Computed values

Crystal, Space group, Case, Functional, Remark, Result, experiment
hexagonal tantalum(III) nitride, "P-6m2, no. 187", "WC-type phase, hydrostatically compressed to 8 GPa, then stretched along [0001], other stresses kept at their preload values, stress and strain measured from the preloaded state", r²SCAN, past the first instability in r2SCAN, "transverse strain (along [2-1-10], at 32.5% tensile strain) -2.5 %; transverse strain (along [2-1-10], at 35% tensile strain) -2.6 %; transverse strain (along [2-1-10], at 37.5% tensile strain) -2.9 %", -
molybdenum adatom on rhodium (111), -, -, RPBE, the same calculation in r2SCAN+rVV10 missed its lab check on metal adatoms, adsorption energy from the free atom (negative if bound) -4.334 eV, -
formation of OsO2(HCOO)(OH) from OsO4 and HCHO via gas-phase addition, -, -, ωB97X-D3(BJ), -, Hirshfeld charge on the Os in the product 0.77 e; Hirshfeld charge on the C in the product 0.19 e, -
B2 LuHg, -, -, RPBE, -, lattice constant a 3.698 Å, "a = 3.607 Å (CsCl type, 298 K)"
bare Cu(111), -, "C atom (bonded to 3 H and C; one of 3 alike) of intact adsorbed tBuCOOH, coverage 1.14 per nm²", RPBE ΔSCF on r2SCAN+rVV10 geometries, not checked against measurements; the hole is probably overscreened in this small cell, "core-level C 1s binding-energy shift (relative to C bonded to 3 H and C in gaseous tBuCOOH, after adding the adsorbate-free surface's work function) -0.86 eV", -
a-InGaZnO4 cooled at a rate of 3 × 10¹² K/s, -, "O atom (bonded to 1 In, 1 Ga and 1 Zn; to 2 In, 1 Ga and 1 Zn without the defect; 2.50 Å from the defect) at an O vacancy (charge +2; the missing O was bonded to 1 In, 1 Ga and 2 Zn; nearest metals Zn at 1.8 Å, Zn at 1.8 Å, Ga at 2.7 Å, In at 3.0 Å and Zn at 3.0 Å)", LAK on r2SCAN geometries, "such values missed their lab check; a learned potential made the glass; includes a lasting rearrangement of the glass; the sign means little, as η is near 1", quadrupole coupling C_Q of ¹⁷O 3.77 MHz, -
diamond cubic elemental silicon, "Fd-3m, no. 227", "yttrium interstitial defect, charge +2, spin 1/2, about C3v symmetry, nucleus: Si with 4 Si at 2.35 to 2.36 Å, 4.55 Å from the atom with the most spin, mean of 3 alike", HSE, -, net spin on the atom (in its Voronoi cell) 0.005 electrons; net s spin on the atom (in its PAW sphere) 0.002 electrons; net p spin on the atom (in its PAW sphere) 0.001 electrons, -
alpha-quartz SiO2, P3221, interstitial B, r²SCAN, the spin is unsure; a lower state may be missing, "unpaired electrons (charge +3) 0.0; unpaired electrons (charge +1) 0.0; unpaired electrons (charge -1) 0.0; unpaired electrons (charge -2) 1; local moment on the B atom (charge -2, in its PAW sphere) 0.27 μB", -
bare (0001) face of ruthenium, -, "reaction Ru(PhEt)(Et-chd) → Ru(PhEt)* + Et-chd* (Ru(PhEt)(Et-chd) = (1-ethyl-1,4-cyclohexadiene)(ethylbenzene)ruthenium) at a full inhibitor layer of (dimethylamino)trimethylsilane (bound by SiMe3(NMe2) → SiC5H14N* + ½ H2; 1.9 per nm²), less one molecule per cell,, cell footprint 1.57 nm²", optB88-vdW//r2SCAN+rVV10, "not checked against measurements; from a constrained structure, not a true saddle; the inhibitors move aside, over an unknown barrier", "transition-state energy (relative to the separated reactants) -0.61 eV; activation barrier (from the adsorbed state) 0.60 eV; shift of the transition-state energy by the inhibitor (inhibited less uninhibited surface, each at its best site) 1.20 eV", -
aqueous oxidation of the Si-Si bond of SiH3-SiH3 (a cluster model of silicon) by H2O2 with F⁻, -, "microsolvated by 3 additional waters, 1 M etchant with its components preassociated, oxidation via a stepwise route", LC-ωPBE-D3(BJ)/SMD//B3LYP-D4, this method missed its lab check, "Gibbs energy of the reactant complex relative to the separated reactants (25 °C) 22.9 kJ/mol; Gibbs energy of the first transition state relative to the separated reactants (Si-O forms and 2 H transfers, 25 °C) 72.0 kJ/mol; Gibbs energy of the intermediate relative to the separated reactants (adduct, 25 °C) 72.8 kJ/mol; Gibbs energy of the second transition state relative to the separated reactants (Si-O forms, Si-Si breaks, O-O breaks and H transfer, 25 °C) 124.9 kJ/mol; Gibbs energy of the product complex relative to the separated reactants (25 °C) -475.3 kJ/mol", -
amorphous HfO2 with 6.7 OH/nm², -, "HfCl4 adsorbed on a full inhibitor layer of butylamine (bound by BuNH2 + OH* → C4H10N* + H2O; 4.2 per nm²), cell footprint 1.19 nm²", transition-state theory on HSE06-D3(BJ)//r2SCAN+rVV10, not checked against measurements; it binds more strongly between the inhibitors; one patch of a glass that a learned potential made; rates may be too high at low temperature; with estimated vibrations, Arrhenius activation energy of molecular desorption (250 °C) 0.82 eV; log10 of the rate constant of molecular desorption in s⁻¹ (150 °C) 8.8; log10 of the rate constant of molecular desorption in s⁻¹ (250 °C) 10.7; log10 of the rate constant of molecular desorption in s⁻¹ (350 °C) 12.0, -
Ru in place of one Ti atom 2.2 Å below the Ti(0001) surface, -, -, BEEF-vdW on rescaled rev-vdW-DF2 geometries, "the same calculation in rev-vdW-DF2 missed its lab check on pure metals; magnetic, but relaxed without spin; run without spin, though it may be magnetic; a whole plane shifted sideways, so it may depend on the slab's size", "substitution energy (Ru taken from solid Ru, Ti returned to solid Ti) -0.52 eV; segregation energy (from the like site 4.5 Å deep, negative if this site is favored) -0.02 eV", -